First-principles data

At the optB88-vdW level, Mg2Cd3S3Se2 (R3m) (-3% isotropic strain within the (0001) plane) shows an energy relative to the unstrained structure of 13.40 meV/atom and a mean biaxial stress (tension positive) of -2.769 GPa. According to r²SCAN, ScZn3 (P63/mmc) has a volumetric mass density of 6.228 g/cm3, a mean nearest-neighbour (NN) spacing of 2.717 Å, a cell parameter a of 5.858 Å, a c of 4.326 Å and a Sc-site bond length averaged over the 12 nearest neighbours of 2.868 Å. According to GGA-PBEsol, CdZn5S5Se (P3m1) (remark: without LO-TO splitting) has an ω_max(Γ) of 342 cm⁻¹. At the HSE level, CdPbGeO4 (Pmc21) (in the CdSnGeO4 lattice) (remark: doubtful: this method may have relaxed the cell to another structure than the given one) shows a calculated band gap Eg of 0.90 eV. According to HSE, YGaCO (P63mc) has a Debye temperature (elastic) of 582.3 K. At the GGA-PBEsol level, ZrWN (P31m) shows a resistivity ρ at 300 K of 32.5 μΩ cm. According to PET-MAD-S 1.6 (machine-learned potential), Ti6TaAlC4 (P-6m2) has a lowest optical phonon frequency at Γ (imaginary shown as negative) of 41.21 cm⁻¹. At the r²SCAN+D3(BJ) level, AgNCO (P21/m) (+2% biaxial strain in the (001) plane, other dimensions held) shows a mean nearest-neighbour (NN) spacing of 1.422 Å, a shortest N–neighbor distance in the first coordination shell of 1.200 Å and a longest N–X distance (X = first-shell neighbor) of 1.200 Å. At the r²SCAN level, Zr3Co4Ge4 (Immm) (-2.4% biaxial strain in the (001) plane, other dimensions held) (remark: without LO-TO splitting) shows an ω_max(Γ) of 331 cm⁻¹. According to HSE06+BSE, RbLi2BN2 (I4/mmm) has a binding energy of the first direct exciton of 0.666 eV and a BSE refractive index at 589 nm of 2.009. According to r²SCAN+SOC, Nb8Ni3Ru (C2/m) has a cell volume per atom of 15.8 A^3/atom. At the HSEsol level, SrAuSi (P-6m2) shows a Debye temperature (elastic) of 242.7 K. At the GGA-PBEsol level, Be2CdZnSe4 (R3m) shows a calculated smallest valence-to-conduction band gap at the same k-point of 1.429 eV. At the r²SCAN+D3(BJ) level, SrBi2O4 (C2/m) (+0.75% isotropic strain within the (100) plane) shows a longest Bi–X distance (X = first-shell neighbor) of 2.288 Å. According to r²SCAN, Pb8S3SeTe4 (R-3m) has a heat of formation of -0.58 eV/atom. According to r²SCAN, HfZrSn (I4mm) has a volumetric mass density of 9.733 g/cm3, a mean nearest-neighbour (NN) spacing of 3.053 Å, a cell parameter a of 3.692 Å, a c of 9.722 Å and a Zr-site bond length averaged over the 10 nearest neighbours of 3.112 Å.